Relaxed structures from a DFT study of N on Si's site at the Si core of the 30° Shockley partial in SiC (F-43m)

They can include metastable forms and reference structures, such as a clean host or a free molecule. Learned potentials proposed many of the starting structures, and made any amorphous part.

The defect in the dipole's cell (C288NSi287, charge +1), relaxed in r2SCAN:
576
Lattice="16.4965 -15.1155 0.7512 15.6266 15.1155 -0.6638 0 0 12.3218" pbc="T T T"
C 9.607 7.232 -0.274
Si 20.339 5.348 -0.168
C 20.323 7.224 -0.172
Si 11.403 7.856 -0.191
Si 22.094 7.852 -0.227
C 11.42 9.755 -0.171
C 16.857 2.198 -0.055
Si 13.272 2.825 -0.092
Si 18.617 2.833 -0.082
C 13.223 4.712 -0.143
C 18.573 4.714 -0.125
Si 15.003 5.338 -0.123
C 14.986 7.225 -0.133
Si 16.766 7.851 -0.129
C 16.77 9.737 -0.104
Si 13.218 10.373 -0.109
Si 18.548 10.361 -0.123
C 18.566 12.246 -0.071
Si 11.669 0.299 0.041
Si 16.945 0.313 0.033
C 13.26 12.265 -0.038
Si 15.061 12.899 -0.018
C 9.975 -0.365 0.116
Si 9.99 -2.255 0.23
Si 20.655 -2.179 0.181
C 22.522 -5.325 0.316
C 24.31 -2.752 0.327
Si 8.255 -4.82 0.367
Si 24.313 -4.68 0.386
C 8.274 -2.999 0.361
C 6.466 -5.399 0.454
Si 4.705 -2.237 0.548
Si 26.095 -2.14 0.664
C 4.731 -0.339 0.659
Si 3.043 0.318 0.745
C 31.664 -0.32 0.845
Si 29.909 0.323 0.9
C 3.234 2.21 0.914
C 26.107 -0.181 1.045
Si 5.057 2.82 0.975
Si 26.517 2.841 1.15
C 5.097 4.715 1.058
C 26.524 4.722 1.175
Si 6.904 5.319 1.189
Si 8.709 7.873 1.239
C 7.367 -0.504 1.26
C 8.784 2.144 1.317
C 24.748 2.12 1.305
C 10.524 4.702 1.327
Si 22.997 5.374 1.285
C 22.988 7.241 1.295
Si 10.565 2.809 1.384
Si 21.264 2.854 1.396
C 15.903 4.712 1.426
C 21.236 4.729 1.364
Si 12.313 5.335 1.38
Si 17.676 5.341 1.415
C 12.303 7.229 1.363
C 17.657 7.224 1.407
Si 14.092 7.853 1.404
Si 19.432 7.851 1.378
C 14.104 9.744 1.43
C 19.43 9.73 1.399
Si 15.891 10.37 1.446
C 23.337 -0.162 1.524
C 14.182 2.196 1.472
C 19.518 2.207 1.463
Si 15.951 2.827 1.472
C 15.929 12.261 1.508
Si 17.717 12.894 1.496
C 12.528 -0.326 1.619
C 17.863 -0.314 1.585
Si 9.001 0.267 1.571
Si 14.283 0.31 1.583
Si 19.618 0.327 1.551
N 24.745 0.571 1.626
C 14.395 -12.9 1.694
Si 16.184 -12.269 1.673
C 16.23 -10.379 1.732
Si 18.02 -9.75 1.743
Si 16.225 -4.718 1.739
C 16.183 -2.832 1.689
Si 12.612 -2.211 1.707
Si 17.953 -2.2 1.684
Si 12.684 -9.754 1.782
C 12.685 -7.871 1.799
C 18.038 -7.856 1.766
Si 14.464 -7.236 1.766
Si 19.828 -7.228 1.801
C 14.449 -5.35 1.753
C 19.829 -5.325 1.782
Si 10.89 -4.738 1.817
Si 21.621 -4.687 1.829
C 10.858 -2.856 1.781
C 21.606 -2.765 1.765
Si 7.359 -2.306 1.841
Si 23.405 -2.108 1.802
C 23.416 -7.882 1.918
Si 9.138 -7.254 1.896
C 9.127 -5.387 1.909
C 25.22 -5.325 1.96
Si 5.577 -4.767 2.008
C 5.589 -2.896 2.037
Si 27.023 -4.717 2.102
Si 5.795 0.272 2.115
C 27.054 -2.809 2.173
Si 28.875 -2.212 2.256
C 2.181 -0.326 2.277
Si 0.433 0.316 2.326
C 28.987 -0.316 2.406
Si 27.26 0.349 2.504
C 5.987 2.153 2.505
C 27.387 2.228 2.659
Si 25.662 5.377 2.732
Si 7.815 2.743 2.78
Si 23.875 2.922 2.813
C 7.812 4.664 2.766
C 23.887 4.768 2.803
Si 9.606 5.32 2.84
C 9.607 7.23 2.806
Si 22.096 7.862 2.85
C 22.15 2.244 2.946
C 13.219 4.708 2.938
Si 20.339 5.353 2.912
C 14.986 7.225 2.947
C 20.324 7.23 2.907
Si 11.401 7.858 2.888
C 11.416 9.761 2.906
Si 22.246 0.376 3.033
C 11.483 2.183 2.967
C 16.858 2.199 3.023
Si 13.266 2.82 2.991
Si 18.616 2.835 2.998
C 18.574 4.717 2.955
Si 15.001 5.337 2.959
Si 16.768 7.853 2.952
C 16.776 9.741 2.976
Si 13.215 10.374 2.971
Si 18.558 10.367 2.957
C 13.252 12.269 3.041
C 18.598 12.258 3.008
C 15.199 -0.32 3.127
C 20.524 -0.3 3.11
Si 11.586 0.301 3.134
Si 16.952 0.314 3.108
Si 15.053 12.898 3.062
C 17.055 -12.903 3.202
Si 18.854 -12.274 3.213
C 13.516 -2.841 3.245
C 18.873 -2.822 3.248
Si 15.277 -2.205 3.216
C 9.792 -0.345 3.216
Si 13.536 -12.261 3.256
C 13.566 -10.376 3.306
C 18.904 -10.382 3.284
Si 20.702 -9.761 3.339
Si 15.348 -9.746 3.282
C 15.357 -7.859 3.303
Si 17.14 -7.231 3.302
C 11.788 -5.362 3.341
C 17.129 -5.342 3.288
Si 13.555 -4.724 3.294
Si 18.911 -4.712 3.304
Si 9.945 -2.221 3.314
Si 20.648 -2.183 3.265
C 10.033 -7.877 3.409
C 20.724 -7.861 3.355
Si 11.803 -7.239 3.35
Si 22.518 -7.237 3.43
C 22.528 -5.322 3.397
C 24.347 -2.751 3.414
C 6.458 -5.38 3.533
Si 8.22 -4.739 3.453
Si 24.323 -4.683 3.467
C 8.181 -2.822 3.453
Si 4.766 -2.245 3.624
Si 26.178 -2.194 3.726
C 4.942 -0.351 3.715
Si 3.141 0.303 3.807
C 31.638 -0.321 3.926
C 26.37 -0.312 4.013
Si 29.89 0.322 3.981
Si 24.779 0.521 4.009
C 3.257 2.198 3.988
Si 5.071 2.809 4.048
C 5.103 4.709 4.131
Si 26.546 2.907 4.216
C 24.783 2.308 4.311
C 26.548 4.767 4.252
Si 6.905 5.317 4.266
Si 8.708 7.87 4.32
C 8.75 2.126 4.417
C 10.517 4.693 4.41
C 21.233 4.733 4.445
Si 22.993 5.38 4.368
C 12.3 7.226 4.442
C 22.988 7.244 4.37
C 19.511 2.209 4.545
Si 10.552 2.795 4.471
Si 21.255 2.859 4.488
C 15.904 4.712 4.506
Si 12.309 5.331 4.461
Si 17.676 5.341 4.496
C 17.657 7.223 4.488
Si 19.431 7.85 4.46
Si 14.09 7.852 4.484
C 14.103 9.744 4.509
C 19.428 9.728 4.483
Si 15.891 10.37 4.525
C 23.222 -0.264 4.578
Si 14.287 0.309 4.644
Si 19.6 0.328 4.638
C 14.184 2.196 4.55
Si 15.952 2.827 4.552
C 15.93 12.261 4.582
Si 17.719 12.895 4.568
C 12.536 -0.328 4.667
C 17.851 -0.315 4.663
C 14.392 -12.901 4.776
Si 16.18 -12.269 4.754
C 16.228 -10.379 4.813
Si 18.016 -9.75 4.824
C 18.034 -7.859 4.846
Si 14.468 -7.229 4.848
C 14.45 -5.346 4.836
Si 16.225 -4.717 4.82
C 10.859 -2.86 4.836
C 16.18 -2.832 4.77
C 21.585 -2.802 4.844
Si 12.613 -2.213 4.773
Si 17.948 -2.2 4.765
Si 8.928 0.26 4.824
Si 12.696 -9.733 4.863
C 12.693 -7.856 4.881
Si 19.823 -7.234 4.882
C 19.82 -5.337 4.862
Si 10.891 -4.74 4.883
Si 21.608 -4.704 4.91
Si 23.373 -2.152 4.874
C 23.416 -7.885 4.996
Si 9.139 -7.254 4.957
C 9.128 -5.388 4.954
C 25.22 -5.33 5.044
Si 5.574 -4.772 5.101
Si 7.337 -2.299 5.103
Si 27.023 -4.726 5.194
C 5.576 -2.905 5.15
C 27.058 -2.828 5.276
Si 28.874 -2.211 5.347
C 2.192 -0.324 5.321
Si 0.441 0.316 5.382
Si 5.717 0.288 5.369
C 28.982 -0.313 5.508
Si 27.237 0.347 5.6
C 5.953 2.176 5.604
C 7.338 -0.492 5.683
C 27.369 2.234 5.729
C 7.806 4.672 5.848
Si 25.659 5.389 5.813
Si 7.796 2.758 5.872
Si 23.887 2.9 5.888
C 23.886 4.766 5.882
Si 9.604 5.321 5.922
C 9.607 7.23 5.887
Si 22.095 7.854 5.931
C 11.5 2.185 6.045
C 22.158 2.226 6.01
C 13.222 4.713 6.019
C 18.573 4.715 6.037
Si 15.003 5.339 6.039
Si 20.339 5.35 5.995
C 14.985 7.226 6.028
C 20.323 7.225 5.989
Si 11.402 7.855 5.971
Si 16.766 7.852 6.033
C 11.42 9.752 5.991
Si 18.547 10.362 6.039
Si 22.256 0.351 6.101
C 16.855 2.197 6.106
Si 13.273 2.826 6.07
Si 18.615 2.833 6.082
C 16.769 9.738 6.058
Si 13.217 10.372 6.052
C 18.565 12.247 6.091
C 13.262 12.265 6.122
Si 15.062 12.898 6.142
C 15.182 -0.319 6.21
C 20.511 -0.302 6.177
Si 11.67 0.299 6.203
Si 16.942 0.313 6.191
C 17.058 -12.905 6.277
Si 13.527 -12.263 6.337
Si 18.858 -12.277 6.288
C 13.506 -2.836 6.327
C 18.864 -2.828 6.327
Si 15.27 -2.204 6.297
Si 20.636 -2.188 6.34
C 9.976 -0.364 6.277
C 13.566 -10.376 6.386
C 18.905 -10.385 6.359
Si 20.703 -9.768 6.415
Si 15.348 -9.748 6.363
C 15.357 -7.861 6.383
C 20.722 -7.869 6.434
Si 11.801 -7.231 6.432
Si 17.138 -7.233 6.383
C 11.78 -5.352 6.423
C 17.126 -5.345 6.368
Si 13.551 -4.72 6.375
Si 18.906 -4.718 6.384
Si 9.99 -2.254 6.391
C 10.025 -7.856 6.491
Si 22.516 -7.244 6.51
C 22.521 -5.333 6.478
Si 8.255 -4.819 6.527
Si 24.315 -4.687 6.547
C 8.275 -2.998 6.521
C 24.323 -2.76 6.491
C 6.466 -5.398 6.613
Si 4.704 -2.238 6.71
Si 26.149 -2.176 6.811
C 4.73 -0.34 6.821
Si 3.041 0.317 6.907
C 31.669 -0.321 7.003
C 26.298 -0.285 7.106
Si 29.917 0.32 7.056
C 3.232 2.209 7.076
Si 5.056 2.819 7.136
C 5.096 4.713 7.219
Si 26.522 2.899 7.297
C 26.545 4.766 7.33
C 7.367 -0.505 7.422
C 24.751 2.345 7.405
Si 6.902 5.317 7.35
Si 22.997 5.382 7.447
Si 8.707 7.871 7.401
C 8.784 2.144 7.479
Si 10.565 2.809 7.545
C 10.524 4.702 7.489
C 21.238 4.727 7.524
Si 12.312 5.336 7.542
C 12.302 7.23 7.526
C 22.988 7.247 7.454
Si 19.434 7.85 7.541
C 23.089 -0.312 7.639
C 14.183 2.196 7.634
C 19.518 2.205 7.625
Si 15.953 2.826 7.635
Si 21.269 2.847 7.562
C 15.905 4.711 7.588
Si 17.678 5.341 7.578
C 17.659 7.224 7.569
Si 14.09 7.854 7.566
C 14.101 9.746 7.594
C 19.431 9.729 7.561
Si 15.889 10.371 7.609
C 17.853 -0.318 7.744
Si 9.001 0.267 7.732
Si 14.286 0.31 7.745
Si 19.604 0.321 7.712
Si 24.725 0.527 7.737
C 15.926 12.262 7.672
Si 17.715 12.894 7.659
Si 16.182 -12.272 7.833
C 16.178 -2.833 7.849
Si 17.946 -2.203 7.845
C 12.531 -0.325 7.781
C 14.394 -12.902 7.853
C 16.229 -10.382 7.893
Si 18.017 -9.755 7.904
Si 12.692 -9.734 7.942
C 18.032 -7.864 7.926
Si 14.467 -7.23 7.927
C 14.449 -5.347 7.914
C 19.813 -5.347 7.942
Si 16.223 -4.719 7.9
C 10.859 -2.854 7.942
C 21.559 -2.823 7.923
Si 12.614 -2.21 7.868
Si 23.333 -2.163 7.942
C 12.693 -7.856 7.959
Si 19.82 -7.24 7.961
Si 10.891 -4.735 7.978
Si 21.598 -4.715 7.989
Si 7.359 -2.307 8.003
C 23.414 -7.886 8.079
Si 9.139 -7.249 8.058
C 9.128 -5.383 8.07
C 25.219 -5.33 8.124
Si 5.578 -4.77 8.171
C 5.59 -2.898 8.199
Si 27.023 -4.726 8.272
C 27.061 -2.83 8.347
Si 5.794 0.272 8.276
Si 28.879 -2.215 8.424
C 2.176 -0.326 8.441
Si 0.427 0.315 8.492
C 29.019 -0.32 8.576
Si 27.292 0.327 8.662
C 5.986 2.152 8.667
C 27.373 2.226 8.805
Si 7.815 2.743 8.942
C 7.812 4.664 8.927
Si 25.663 5.387 8.893
Si 23.89 2.945 8.981
C 23.882 4.792 8.977
Si 9.605 5.32 9.002
C 9.606 7.231 8.969
Si 22.1 7.856 9.017
C 11.483 2.183 9.128
C 22.166 2.222 9.098
C 13.219 4.708 9.099
C 18.578 4.714 9.117
Si 15.002 5.337 9.12
Si 20.345 5.349 9.075
C 14.986 7.225 9.108
C 20.327 7.227 9.07
Si 11.4 7.859 9.054
Si 16.768 7.853 9.113
C 16.776 9.741 9.137
C 11.414 9.761 9.077
Si 13.212 10.375 9.137
Si 18.558 10.367 9.118
Si 22.224 0.332 9.196
C 16.862 2.198 9.187
Si 13.266 2.82 9.152
Si 18.622 2.832 9.162
C 13.247 12.27 9.213
C 18.597 12.258 9.169
Si 15.048 12.898 9.229
C 15.203 -0.32 9.293
C 20.494 -0.311 9.28
Si 11.587 0.301 9.295
Si 16.958 0.313 9.276
C 17.051 -12.905 9.364
Si 13.526 -12.263 9.414
Si 18.852 -12.276 9.375
C 18.902 -10.385 9.445
Si 15.347 -9.748 9.443
C 17.123 -5.346 9.449
C 13.517 -2.84 9.407
C 18.859 -2.832 9.41
Si 15.278 -2.205 9.379
Si 20.63 -2.196 9.423
C 9.792 -0.345 9.378
C 13.566 -10.376 9.465
Si 20.7 -9.764 9.5
C 15.356 -7.861 9.463
C 20.721 -7.865 9.516
Si 11.806 -7.235 9.511
Si 17.137 -7.234 9.463
C 11.79 -5.359 9.503
Si 13.556 -4.722 9.456
Si 18.903 -4.72 9.465
Si 9.946 -2.222 9.476
C 10.035 -7.868 9.572
Si 22.515 -7.241 9.591
C 22.522 -5.329 9.557
Si 8.221 -4.74 9.615
Si 24.316 -4.68 9.625
C 8.181 -2.822 9.614
C 24.329 -2.749 9.566
C 6.46 -5.384 9.697
Si 4.766 -2.246 9.785
Si 26.171 -2.184 9.887
C 4.941 -0.351 9.876
Si 3.14 0.302 9.969
C 31.631 -0.321 10.1
Si 24.77 0.522 10.095
C 3.256 2.197 10.15
C 26.406 -0.316 10.2
Si 29.88 0.32 10.157
Si 5.071 2.809 10.209
C 5.102 4.709 10.293
Si 26.535 2.906 10.378
C 26.551 4.768 10.412
Si 6.905 5.318 10.427
C 24.784 2.328 10.495
Si 23.002 5.365 10.545
C 22.991 7.235 10.545
Si 8.707 7.874 10.481
C 8.75 2.125 10.578
Si 10.551 2.795 10.632
Si 21.271 2.849 10.642
C 10.517 4.693 10.572
C 21.239 4.726 10.608
Si 12.309 5.33 10.622
C 12.301 7.225 10.604
C 17.658 7.222 10.648
Si 19.432 7.848 10.621
Si 14.091 7.851 10.645
C 19.428 9.727 10.644
C 23.207 -0.272 10.748
C 14.185 2.195 10.711
C 19.521 2.205 10.709
Si 15.954 2.826 10.713
C 15.905 4.711 10.667
Si 17.677 5.34 10.656
C 14.104 9.743 10.671
Si 15.891 10.369 10.687
C 15.93 12.26 10.745
Si 17.719 12.895 10.73
C 12.537 -0.329 10.829
C 17.863 -0.316 10.84
Si 14.289 0.309 10.807
Si 19.619 0.323 10.813
C 14.384 -12.903 10.938
Si 16.175 -12.271 10.916
C 16.181 -2.832 10.934
Si 12.613 -2.214 10.935
Si 17.951 -2.201 10.93
C 16.225 -10.381 10.974
Si 18.015 -9.751 10.985
Si 12.695 -9.733 11.022
C 12.694 -7.856 11.042
C 18.032 -7.86 11.007
Si 14.468 -7.229 11.009
Si 19.821 -7.235 11.042
C 14.451 -5.346 10.998
C 19.818 -5.34 11.022
Si 10.892 -4.741 11.045
Si 16.225 -4.717 10.982
C 10.859 -2.861 10.998
C 21.577 -2.808 11.001
Si 23.359 -2.141 11.024
Si 8.929 0.26 10.984
Si 9.14 -7.257 11.122
C 9.129 -5.391 11.118
Si 21.605 -4.705 11.068
C 23.415 -7.884 11.159
C 25.215 -5.324 11.205
Si 5.574 -4.774 11.263
C 5.577 -2.906 11.311
Si 7.337 -2.3 11.264
Si 27.015 -4.716 11.363
C 27.039 -2.806 11.455
Si 28.859 -2.205 11.519
C 2.192 -0.323 11.484
Si 0.439 0.316 11.547
Si 5.718 0.289 11.529
C 28.948 -0.309 11.705
C 7.339 -0.492 11.843
Si 27.181 0.363 11.772
C 5.954 2.177 11.765
C 27.366 2.236 11.893
Si 7.796 2.758 12.033
C 7.806 4.673 12.009
Si 25.659 5.371 11.977
Si 23.91 2.835 12.064
C 23.9 4.723 12.075
Si 9.604 5.322 12.082
C 11.5 2.185 12.206
C 22.164 2.23 12.176
Si 22.334 0.369 12.274
C 17.057 -12.904 12.438
Si 18.858 -12.275 12.449
C 15.184 -0.319 12.374
C 20.571 -0.298 12.372
Si 13.524 -12.265 12.499
C 13.563 -10.379 12.548
C 18.905 -10.383 12.52
Si 15.346 -9.748 12.525
C 15.357 -7.861 12.545
Si 17.14 -7.231 12.544
C 17.13 -5.342 12.53
Si 13.55 -4.722 12.537
Si 18.912 -4.711 12.545
C 13.506 -2.837 12.489
C 18.877 -2.821 12.491
Si 15.271 -2.204 12.459
Si 20.703 -9.766 12.577
C 20.723 -7.865 12.595
Si 11.799 -7.237 12.593
C 11.779 -5.357 12.585
C 10.025 -7.869 12.655
Si 22.516 -7.239 12.672
